First-principles data

single gold adatom on the (111) surface of TiN with a full monolayer of fluorine where the next nitrogen layer would be by r2SCAN+rVV10 (remark: an idealized termination) => adatom–F bond length (shortest) at the lowest-barrier diffusion transition state 2.58 Å, z_TS − z_top(clean) for the lowest-barrier hop 1.68 Å, atoms-in-molecules (AIM) charge at the saddle point of the minimum-barrier hop -0.40 e, absolute value of the Hirshfeld-projected spin moment on the adatom, easiest-hop TS 0.00 Bohr magnetons